anatase (TiO2), substitutional rhodium on the titanium site (RhTi) by r²SCAN => d_min(Rh–O), q = +1 1.89 Å, Rh displacement from the ideal lattice site, charge state +1 0.05 Å, d_min(Rh–O), q = 0 1.90 Å, Rh displacement from the ideal lattice site, charge state 0 0.06 Å, d_min(Rh–O), q = -1 2.00 Å, Rh displacement from the ideal lattice site, charge state -1 0.00 Å
AlV2C (P6_3/mmc), vacancy-mediated migration of silicon, on Al's site, paired with a vacancy of Al by r²SCAN (remark: not checked against measurements) => solute–vacancy binding enthalpy at 0 K (positive when the pair is bound) 0.23 eV
ZnO, substitutional nickel on the zinc site (NiZn), charge +1, spin 3/2, about C3v symmetry by DD-PBE0 on HSE06 geometries => total spin population on the Ni atoms 2.10 electrons, total spin population on the O atoms 0.86 electrons, total spin population on the Zn atoms 0.04 electrons
layered hexagonal (held flat) GaN with Sc on 41.7% of the cation sites, clamped to the wurtzite phase's (0001) plane at +1% biaxial strain, one quasi-random Ga28Sc20N48 cell by HSE06 on r²SCAN+rVV10 geometries (remark: not checked against measurements) => highest occupied level with respect to that of the wurtzite film, using the anions for alignment 0.84 eV, lowest unoccupied eigenvalue with the wurtzite film's set to zero (anion alignment) 0.13 eV